DFT results

[r2SCAN+rVV10] slab model of the orthorhombic Pca21 Hf0.5Zr0.5O2 (011) surface (free-standing, 8 cation layers), polar c axis, alternating Hf and Zr planes, 3 O adsorbed as peroxide on each surface per 37 Å² cell (remark: not checked against measurements): average Bader charge on the cations of cation plane 7, counting from the surface with positive polarization charge = 2.67 e, average Bader charge on the cations of cation plane 8, counting from the surface with positive polarization charge = 2.61 e